First-principles data

r2SCAN run on marcasite-type RuSb2 (Pnnm, #58) finished: lowest zone-center optical phonon frequency (negative if imaginary) = 93.45 1/cm
AM05 run on Zr4C3N (R-3m, #166), (10-10)-plane biaxial strain: -0.8% finished: density of states within about 0.2 eV of the Fermi energy = 0.162 states/eV per atom
PBEsol run on InSbTe4 (Cmmm, #65) finished: density of states within about 0.2 eV of the Fermi energy = 0.907 states/eV per atom
PET-OMat-S (machine-learned potential) run on Zr3NiSi4 (Pm, #6), under 7.5 GPa finished: atomic volume = 15.7 Å3/atom
GLLB-SC run on Ga2AlN3 (Cmc21, #36) finished: m_e* = 0.25 mₑ
PBE run on β-Li3AsO4, (001)-plane biaxial strain: +1.5% finished: strain energy = 1.758 meV atom⁻¹, average in-plane stress (tensile positive) = 1.990 GPa
r2SCAN run on ZrSnS4, two-dimensional (2D) nanosheet (remark: doubtful: it includes the strain energy of another functional's geometry) finished: formation energy per atom = -1.10 eV per atom
PBEsol run on γ-Li2BeSiO4 finished: hole effective mass (harmonic mean over directions) = 2.132 mₑ
MACE-MPA-0+D3(BJ) (machine-learned potential) run on MgZn2O3 (P3m1, #156) finished: atomic volume = 12.0 Å3/atom
PBE+D3(BJ) run on AlB2N3 (P-3m1, #164) finished: lattice parameter a = 2.703 Å, c-axis lattice parameter = 20.47 Å, theoretical density = 2.324 g/cm^3, average nearest-neighbor distance = 1.592 Å
SevenNet-l3i5+D3(BJ) (machine-learned potential) run on Pb2ScTaO6 (Amm2, #38) finished: lowest zone-center optical phonon frequency (negative if imaginary) = 42.02 1/cm
PET-OMat-S (machine-learned potential) run on V4GeSi7 (C2) finished: G_VRH = 126.5 GPa, polycrystalline Young's modulus (Hill) = 302.9 GPa
MACE-MPA-0 (machine-learned potential) run on Au2CuSn (Pmm2, #25) finished: lowest zone-center optical phonon frequency (negative if imaginary) = 25.49 1/cm
PBE run on RbInHf2O6 (I-42m, #121), under 4 GPa finished: calculated E_g = 1.65 eV
PBE run on Fe3C (Cmcm, #63), under 6 GPa finished: lattice parameter a = 2.657 Å, b = 8.233 Å, c-axis lattice parameter = 6.691 Å, theoretical density = 8.147 g/cm^3, average nearest-neighbor distance = 1.979 Å, mean bond length between the Fe site and its 2 nearest neighbours = 1.980 Å [measured: Fe3C (cementite, Pnma) at ambient pressure: density = 7.694 g/cm³]
SevenNet-0 (machine-learned potential) run on Li2IrReO6 (R3, #146), (0001)-plane biaxial strain: +2% finished: atomic volume = 10.4 Å3/atom
PBEsol run on Cu3S2Se (P-6m2, #187) finished: formation energy per atom = -0.20 eV per atom
GFN1-xTB (tight binding) run on Ge2SiC (Pmm2), at 6 GPa finished: density of states within about 0.2 eV of the Fermi energy = 0.294 states/eV per atom
PBE run on BaBF4I (F-43m, #216) finished: atomic volume = 19.9 Å3/atom
SevenNet-l3i5 (machine-learned potential) run on Ru3Co2Ni (P4/mmm, #123) finished: formation energy per atom = 0.17 eV per atom
LDA+U run on LiLaTi2O6 (Pmm2, #25) (remark: doubtful) finished: hole effective mass (harmonic mean over directions) = 1.483 mₑ
PET-OMat-S (machine-learned potential) run on AgCrS2 (R3m, #160) (remark: without LO-TO splitting) finished: maximum zone-center phonon frequency (no LO-TO splitting) = 366 1/cm
WC run on CdZn2O3 (P3m1) (remark: doubtful: it includes the strain energy of another functional's geometry) finished: formation energy per atom = -1.34 eV per atom
PET-OMat-S (machine-learned potential) run on W3MoO12 (I4mm), +0.8% uniaxial strain along [001] finished: strain energy = 0.504 meV atom⁻¹, axial stress under uniaxial loading (tensile positive) = 1.333 GPa